Computed values

transition-state theory on optB88-vdW//r2SCAN+rVV10 predicts that the reaction Hf(NMe2)4 → C8H23HfN4* + H* (by C-H scission, on the surface's metal atoms; Hf(NMe2)4 = tetrakis(dimethylamido)hafnium) at a full inhibitor layer of 3-hexyne (bound by hexyne → C6H9* + ½ H2; 2.8 per nm²) on bare TiN(100) (1.78 nm² cell, gas at 10 Pa) (remark: not checked against measurements; a product has no bond to the surface, and might desorb; assumes that the H is carried off; from a constrained structure, not a true saddle; its electronic state is in doubt; with estimated vibrations) has a log10(r_net / s⁻¹) per site at 150 °C, competing reactions neglected of -16.3, a log10(r_net / s⁻¹) per site at 250 °C, competing reactions neglected of -14.7 and a log10(r_net / s⁻¹) per site at 350 °C, competing reactions neglected of -13.5.
transition-state theory on optB88-vdW//r2SCAN+rVV10 gives the reaction [C2H5O]* + HfCl4 → Cl* + [C2H5O]HfCl3* at a full inhibitor layer of ethanol (bound by EtOH → C2H5O* + ½ H2; 5.7 per nm²), less one molecule per cell, on bare Ru(0001) (1.57 nm² cell, gas at 10 Pa) (remark: not checked against measurements; an unconfirmed saddle; the separated products may be too high; with estimated vibrations) a log10(r_net / s⁻¹) per site at 150 °C, competing reactions neglected of 4.1, a log10(r_net / s⁻¹) per site at 250 °C, competing reactions neglected of 3.8 and a log10(r_net / s⁻¹) per site at 350 °C, competing reactions neglected of 3.4.
transition-state theory on HSE06-D3(BJ)//r2SCAN+rVV10 predicts that the reaction [C2H3O2]* + MoCl5 → Cl* + [C2H3O2]MoCl4* at a full inhibitor layer of acetic acid (bound by AcOH + OH* → C2H3O2* + H2O; 4.5 per nm²) on monoclinic ZrO₂(1̄11), hydroxylated (4.5 bridging OH per nm²) (1.33 nm² supercell, gas pressure 10 Pa) (remark: not checked against measurements; an unconfirmed saddle; in the adsorbed product the ligand only bridges to the surface; other bonds change too; the product can fall back, so it assumes a further step that takes 1 s; with estimated vibrations) has a log10(r_net / s⁻¹) per site at 250 °C, competing reactions neglected of -3.9, a log10(r_net / s⁻¹) per site at 400 °C, competing reactions neglected of -6.2 and a log10(r_net / s⁻¹) per site at 550 °C, competing reactions neglected of -7.5.
transition-state theory on optB88-vdW//r2SCAN+rVV10 predicts that the reaction imidazole → C3H3N2* + H* (by C-H scission) on bare copper(111) (0.88 nm² supercell, gas pressure 10 Pa) (remark: r2SCAN+rVV10 missed its lab check on sticking probabilities; assumes that the H is carried off) has a log10(r_net / s⁻¹) per site at 150 °C, competing reactions neglected of -3.8, a log10(r_net / s⁻¹) per site at 250 °C, competing reactions neglected of -3.1, a log10(r_net / s⁻¹) per site at 350 °C, competing reactions neglected of -2.5 and a log10(r_net / s⁻¹) per site at 450 °C, competing reactions neglected of -2.1.
transition-state theory on optB88-vdW//r2SCAN+rVV10 gives the reaction HfCp(NMe2)3 → C11H22HfN3* + H* (by C-H scission; HfCp(NMe2)3 = (cyclopentadienyl)tris(dimethylamido)hafnium) at a full inhibitor layer of 1,3-dimethylimidazol-2-ylidene (bound by IMe → C5H7N2* + ½ H2; 3.4 per nm²) on bare W(110) (1.48 nm² cell, gas at 10 Pa) (remark: not checked against measurements; a product has no bond to the surface, and might desorb; an unconfirmed saddle; assumes that the H is carried off; with estimated vibrations) a log10(r_net / s⁻¹) per site at 150 °C, competing reactions neglected of -17.1, a log10(r_net / s⁻¹) per site at 250 °C, competing reactions neglected of -15.2 and a log10(r_net / s⁻¹) per site at 350 °C, competing reactions neglected of -13.8.
transition-state theory on ωB97M-V//r2SCAN+rVV10 predicts that the reaction AcOH* → AcOH at a full inhibitor layer of acetic acid (bound by AcOH + OH* → C2H3O2* + H2O; 3.9 per nm²) on amorphous Ta2O5 with 4.7 OH per nm² (1.27 nm² cell) (remark: r2SCAN+rVV10 missed its lab check on layers' densities and losses; an unconfirmed saddle; one patch of a glass that a learned potential made; the loss may only thin the layer; the saddle may be that of another motion; the slab has a lower form; with estimated vibrations) has a log10(r_net / s⁻¹) per site at 150 °C, competing reactions neglected of 0.9, a log10(r_net / s⁻¹) per site at 250 °C, competing reactions neglected of 3.3, a log10(r_net / s⁻¹) per site at 350 °C, competing reactions neglected of 5.0 and a log10(r_net / s⁻¹) per site at 450 °C, competing reactions neglected of 6.2.
transition-state theory on optB88-vdW//r2SCAN+rVV10 gives the reaction Mo(CO)5* + H2 → Mo(CO)4(H2)* + CO on β-Si3N4(0001) with 6.0 OH and 6.0 NH per nm², carrying the product of Mo(CO)6 → Mo(CO)5* + CO (1.50 nm² supercell, gas pressure 10 Pa) (remark: not checked against measurements; the ligand could probably leave far faster unaided; the slab has a lower form) a log10(r_net / s⁻¹) per site at 150 °C, competing reactions neglected of -7.5, a log10(r_net / s⁻¹) per site at 250 °C, competing reactions neglected of -4.9, a log10(r_net / s⁻¹) per site at 350 °C, competing reactions neglected of -3.1 and a log10(r_net / s⁻¹) per site at 450 °C, competing reactions neglected of -1.8.
transition-state theory on rev-vdW-DF2//r2SCAN+rVV10 predicts that the reaction MoF6 → MoF5* + F* at a full inhibitor layer of bis(dimethylamino)dimethylsilane (bound by SiMe2(NMe2)2 + H* → SiC4H12N* + C2H7N; 2.1 per nm²), less one molecule per cell, on amorphous SiO2 with 4.1 OH per nm² (1.45 nm² cell, gas at 10 Pa) (remark: not checked against measurements; a product has no bond to the surface, and might desorb; its electronic state is in doubt; one patch of a glass that a learned potential made; the product can fall back, so it assumes a further step that takes 1 s; the reference layer relaxed to a lower form; the slab has a lower form; with estimated vibrations) has a log10(r_net / s⁻¹) per site at 250 °C, competing reactions neglected of -13.9, a log10(r_net / s⁻¹) per site at 400 °C, competing reactions neglected of -10.7 and a log10(r_net / s⁻¹) per site at 550 °C, competing reactions neglected of -8.8.
transition-state theory on HSE06-D3(BJ)//r2SCAN+rVV10 gives the reaction O-H* + HfCp(NMe2)3 → O-Hf(C5H5)(NMe2)2* + HNMe2 (HfCp(NMe2)3 = (cyclopentadienyl)tris(dimethylamido)hafnium) at a full inhibitor layer of butyltrihydroxysilane (bound by Si(nBu)(OH)3 + OH* → SiC4H11O3* + H2O; 4.2 per nm²), less one molecule per cell, on amorphous HfO₂ with 6.7 OH/nm² (1.19 nm² supercell, gas pressure 10 Pa) (remark: not checked against measurements; a lower path may exist; from a constrained structure, not a true saddle; one patch of a glass that a learned potential made; the final products' energy is unknown; the reference layer relaxed to a lower form; with estimated vibrations) a log10(r_net / s⁻¹) per site at 150 °C, competing reactions neglected of -53.0, a log10(r_net / s⁻¹) per site at 250 °C, competing reactions neglected of -44.3 and a log10(r_net / s⁻¹) per site at 350 °C, competing reactions neglected of -38.3.
transition-state theory on rev-vdW-DF2//r2SCAN+rVV10 gives the reaction [C6H6N]* + Mo(cht)(CO)3 → [C6H6N]Mo(cht)(CO)2* + CO (Mo(cht)(CO)3 = tricarbonyl(cycloheptatriene)molybdenum) at a full inhibitor layer of aniline (bound by aniline + OH* → C6H6N* + H2O; 4.5 per nm²) on amorphous Al₂O₃ with 7.2 OH/nm² (1.11 nm² supercell, gas pressure 10 Pa) (remark: not checked against measurements; from a constrained structure, not a true saddle; one patch of a glass that a learned potential made; the final products' energy is unknown; the slab has a lower form; with estimated vibrations) a log10(r_net / s⁻¹) per site at 150 °C, competing reactions neglected of -68.0, a log10(r_net / s⁻¹) per site at 250 °C, competing reactions neglected of -55.4 and a log10(r_net / s⁻¹) per site at 350 °C, competing reactions neglected of -46.8.
transition-state theory on rev-vdW-DF2//r2SCAN+rVV10 gives the reaction O-H* + Hf(MeCp)2Me(OMe) → O-Hf(MeCp)2Me* + MeOH (Hf(MeCp)2Me(OMe) = methoxo(methyl)bis(methylcyclopentadienyl)hafnium) on amorphous MoO₃ with 4.1 × 10¹⁴ OH/cm² (model of Mo native oxide) (1.46 nm² supercell, gas pressure 10 Pa) (remark: this method missed its lab check on sticking probabilities; a lower, reacted state exists; an electron probably moves on adsorption; an upper limit; from a constrained structure, not a true saddle; one patch of a glass that a learned potential made; with estimated vibrations) a log10(r_net / s⁻¹) per site at 150 °C, competing reactions neglected of 4.0, a log10(r_net / s⁻¹) per site at 250 °C, competing reactions neglected of 3.0, a log10(r_net / s⁻¹) per site at 350 °C, competing reactions neglected of 1.9 and a log10(r_net / s⁻¹) per site at 450 °C, competing reactions neglected of 1.1.
transition-state theory on r2SCAN+rVV10 predicts that the reaction Ru(tmm)(CO)3 → Ru(tmm)(CO)2* + CO (Ru(tmm)(CO)3 = tricarbonyl(trimethylenemethane)ruthenium) at a full inhibitor layer of butanethiol (bound by BuSH + OH* → C4H9S* + H2O; 5.6 per nm²), less one molecule per cell, on Cu₂O(100) surface bearing 5.6 bridging OH groups per nm², representing the native oxide of copper (1.43 nm² supercell, gas pressure 10 Pa) (remark: not checked against measurements; from a constrained structure, not a true saddle; the final products' energy is unknown; with estimated vibrations) has a log10(r_net / s⁻¹) per site at 150 °C, competing reactions neglected of -40.5, a log10(r_net / s⁻¹) per site at 250 °C, competing reactions neglected of -33.0 and a log10(r_net / s⁻¹) per site at 350 °C, competing reactions neglected of -27.9.
transition-state theory on HSE06-D3(BJ)//r2SCAN+rVV10 gives the reaction [C4H9O3P]H* + Hf(NMe2)4 → [C4H9O3P]Hf(NMe2)3* + HNMe2 (Hf(NMe2)4 = tetrakis(dimethylamido)hafnium) at a full inhibitor layer of butylphosphonic acid (bound by BuPO3H2 + H* → PC4H10O3* + H2; 5.1 per nm²) on H-terminated Si(100)-(2×1), one H per surface dimer atom (1.18 nm² supercell, gas pressure 10 Pa) (remark: not checked against measurements; from a constrained structure, not a true saddle; the final products' energy is unknown; with estimated vibrations) a log10(r_net / s⁻¹) per site at 150 °C, competing reactions neglected of -52.6, a log10(r_net / s⁻¹) per site at 250 °C, competing reactions neglected of -43.6 and a log10(r_net / s⁻¹) per site at 350 °C, competing reactions neglected of -37.4.
transition-state theory on optB88-vdW//r2SCAN+rVV10 predicts that the reaction aniline → NHPh* + H* (by N-H scission) on Co(0001), with a full layer of H in fcc hollows (0.84 nm² cell, gas at 10 Pa) (remark: r2SCAN+rVV10 missed its lab check on sticking probabilities; assumes that the H is carried off) has a log10(r_net / s⁻¹) per site at 150 °C, competing reactions neglected of -15.5, a log10(r_net / s⁻¹) per site at 250 °C, competing reactions neglected of -12.6, a log10(r_net / s⁻¹) per site at 350 °C, competing reactions neglected of -10.6 and a log10(r_net / s⁻¹) per site at 450 °C, competing reactions neglected of -9.1.
transition-state theory on rev-vdW-DF2//r2SCAN+rVV10 gives the reaction MoO2Cl2 → MoO2Cl* + Cl* at a full inhibitor layer of (dimethylamino)trimethylsilane (bound by SiMe3(NMe2) → SiC5H14N* + ½ H2; 2.0 per nm²), less one molecule per cell, on bare molybdenum(110) (1.54 nm² supercell, gas pressure 10 Pa) (remark: not checked against measurements; the product can fall back, so it assumes a further step that takes 1 s; with estimated vibrations) a log10(r_net / s⁻¹) per site at 250 °C, competing reactions neglected of -1.2, a log10(r_net / s⁻¹) per site at 400 °C, competing reactions neglected of -0.9 and a log10(r_net / s⁻¹) per site at 550 °C, competing reactions neglected of -0.8.
transition-state theory on rev-vdW-DF2//r2SCAN+rVV10 gives the reaction HfCpCl3 → Hf(C5H5)Cl2* + Cl* (HfCpCl3 = trichloro(cyclopentadienyl)hafnium) on amorphous WO₃ slab with a surface OH density of 4.1 per nm², modeling the native oxide on tungsten (1.46 nm² supercell, gas pressure 10 Pa) (remark: this method missed its lab check on sticking probabilities; one patch of a glass that a learned potential made; the product can fall back, so it assumes a further step that takes 1 s; with estimated vibrations) a log10(r_net / s⁻¹) per site at 150 °C, competing reactions neglected of -16.0, a log10(r_net / s⁻¹) per site at 250 °C, competing reactions neglected of -16.0, a log10(r_net / s⁻¹) per site at 350 °C, competing reactions neglected of -15.9 and a log10(r_net / s⁻¹) per site at 450 °C, competing reactions neglected of -15.9.